Within r2SCAN, As1 B1 Mo2 in P6̄m2 is found to have a volume per atom of 13.5 Å^3/atom.